{"formula": "La3Ir2Cu2Zn4", "sg": "Immm", "xc": "DFT-r2SCAN", "ρ [g/cc]": 9.19, "formation energy ΔEcp relative to the most competing phases [meV atom⁻¹]": 47, "E_coh per atom [eV per atom]": 4.07, "electronic DOS g(EF) [per eV per atom]": 0.46}
{"formula": "−1%-strained Al30Ga16B2N48 containing Se as an impurity", "xc": "VASP (PBEsol, Makov-Payne)", "energy depth of the (+/−) defect level [eV]": 0.0388, "defect correlation energy U [eV]": 0.0254, "energy for optical ionization [eV]": 0.836}